First-principles data

crystal  theory  remark  result
In0.8125Ga0.1875As0.1875P0.8125/In0.9375Ga0.0625P on In0.9375Ga0.0625P(001)  HSE06 with spin–orbit coupling  -  electron barrier from the first layer into the second 0.060 eV; hole barrier from the first layer into the second 0.108 eV; computed first layer's gap 1.244 eV; computed second layer's gap 1.412 eV
interface of Al₀.₆₂₅Ga₀.₃₇₅N with In₀.₀₆₂₅Al₀.₃₇₅Ga₀.₅₆₂₅N, coherently strained to (0001)-oriented GaN  HSE06 with spin–orbit coupling  -  electron barrier from the first layer into the second -0.488 eV; computed first layer's gap 4.310 eV; computed second layer's gap 3.664 eV
interface of LaScO₃ with La₀.₅Bi₀.₅GaO₃, coherently strained to (001)-oriented KNbO₃  a dielectric-dependent hybrid with spin–orbit coupling  this method failed a lab check: barrier for electrons  electron barrier from the first layer into the second -1.462 eV
interface of In₀.₂₅Ga₀.₇₅As₀.₅₆₂₅Sb₀.₄₃₇₅ with GaAs₀.₂₅Sb₀.₇₅, coherently strained to (001)-oriented InAs₀.₅₆₂₅P₀.₄₃₇₅  HSE06 with spin–orbit coupling  -  electron barrier from the first layer into the second 0.290 eV; hole barrier from the first layer into the second -0.120 eV; computed first layer's gap 0.394 eV; computed second layer's gap 0.565 eV
interface of ZnSe with Zn₀.₇₅Cd₀.₂₅Se, coherently strained to (001)-oriented ZnSe  HSE06 with spin–orbit coupling  -  electron barrier from the first layer into the second -0.282 eV; hole barrier from the first layer into the second -0.063 eV; computed first layer's gap 2.323 eV; computed second layer's gap 1.978 eV
interface of β-Al₀.₇₅In₀.₅Ga₀.₇₅O₃ with β-Al₀.₂₅Ga₁.₇₅O₃, coherently strained to (001)-oriented β-Al₀.₂₅Ga₁.₇₅O₃  a dielectric-dependent hybrid with spin–orbit coupling  -  electron barrier from the first layer into the second 0.162 eV; computed first layer's gap 4.993 eV; computed second layer's gap 5.297 eV
interface of Sr₀.₅Ca₀.₅SnO₃ with Sr₀.₅Pb₀.₅ZrO₃, coherently strained to (001)-oriented LaScO₃  a dielectric-dependent hybrid with spin–orbit coupling  this method failed a lab check: barrier for electrons  electron barrier from the first layer into the second 1.330 eV
interface of In₀.₅₆₂₅Ga₀.₄₃₇₅As with Al₀.₈₇₅Ga₀.₁₂₅As₀.₃₇₅Sb₀.₆₂₅, coherently strained to (001)-oriented InAs  HSE06 with spin–orbit coupling  -  electron barrier from the first layer into the second 1.076 eV; hole barrier from the first layer into the second 0.053 eV; computed first layer's gap 0.208 eV; computed second layer's gap 1.337 eV
interface of Ge with Al₀.₆₈₇₅Ga₀.₃₁₂₅P₀.₈₇₅Sb₀.₁₂₅, coherently strained to (110)-oriented Ge  HSE06 with spin–orbit coupling  this method failed a lab check: barrier for electrons  electron barrier from the first layer into the second -0.060 eV
CdS0.125Te0.875/CdTe on CdTe(001)  HSE06 with spin–orbit coupling  -  electron barrier from the first layer into the second 0.185 eV; hole barrier from the first layer into the second -0.017 eV; computed first layer's gap 1.099 eV; computed second layer's gap 1.266 eV
interface of β-Ga₂O₃ with β-Al₀.₇₅In₀.₂₅GaO₃, coherently strained to (010)-oriented β-Al₀.₇₅In₀.₂₅GaO₃  a dielectric-dependent hybrid with spin–orbit coupling  -  electron barrier from the first layer into the second 0.518 eV; computed first layer's gap 5.050 eV; computed second layer's gap 5.548 eV
β-Al0.5Ga1.5O3/β-Al0.75In0.25GaO3 on β-Al0.75Ga1.25O3(010)  a dielectric-dependent hybrid with spin–orbit coupling  -  electron barrier from the first layer into the second 0.017 eV; computed first layer's gap 5.624 eV; computed second layer's gap 5.644 eV